DFT results

A Ga atom (bonded to 4 O at 1.82 to 1.90 Å) in amorphous InGaZnO4 (cooled at 3 K/ps) (defect-free, quenched sample 5) was studied in r2SCAN (remark: such values missed their lab check; a learned potential made the glass), where its ⁷¹Ga quadrupole coupling constant (C_Q) equals 18.6 MHz and its EFG asymmetry parameter η equals 0.66.